Simulation summary

formula; symmetry; case; theory; theoretical band gap [eV]
Cu2GeS2Te; Imm2; +2% uniaxial strain along [010]; r2SCAN; 0.32
Ga2Se2Te; I4_1md, #109; -0.5% uniaxial strain along [001]; r²SCAN-L; 1.93
LaIrSb; P6_3/mmc, #194; on the lattice of LaNiSb; HSEsol+SOC; 0.00
TaAlC2; P4/mmm; on the lattice of HfAlC2; HISS+SOC; 0.00
Ba3MgZn2Cu6; C2/m; -; HSE06; 0.00
AuAs; P-3m1, #164; on the lattice of PtAs; rev-vdW-DF2; 0.00
ordered LiMg0.5Cd0.5P; P-4m2, #115; -; HSE06; 2.08
Tl2HSeBr; P2_1/m, #11; -; HSE06; 2.27
YAlSbAsO8; I-4m2, #119; -; HISS; 4.41
CuSnBi; F-43m; at 4.5 GPa; PBEsol+D3(BJ); 0.00
ordered TlInBr0.5Cl2.5; P1, #1; -; evGW0@PBEsol; 3.23
CuBiSe2; R3m, #160; -; HSE06; 0.65